DFT results

the Ba-Sn compound BaSn₃ (P6₃/mmc) was studied in linear response in r2SCAN, where its electron-phonon coupling λ in r2SCAN equals 0.77.
Within linear response in r2SCAN, the Ra-Ba-Pt compound RaBaPt₂ (P6̄m2) is found to have an electron-phonon coupling λ in r2SCAN of 0.11.
Mg₃GeN (Pm3̄m) was studied in linear response in r2SCAN, where its electron-phonon coupling λ in r2SCAN equals 0.58.